Computed values

Ca-substituted GaN (P63mc, Ga-site dopant fraction 1.39%, dopant density 6.1×10²⁰ cm⁻³), periodic array of neutral dopants, at the undoped r2SCAN lattice, site symmetry 3m
functional: r2SCAN
remark: not checked against measurements
mean nearest-neighbor distance of Ca: 2.229 Å
shortest nearest-neighbor distance of Ca: 2.223 Å
longest nearest-neighbor distance of Ca: 2.246 Å
displacement of Ca from the lattice site: 0.09 Å
magnetic moment per dopant: 0.75 μB
mean nearest-neighbor distance of the replaced atom in the undoped host: 1.948 Å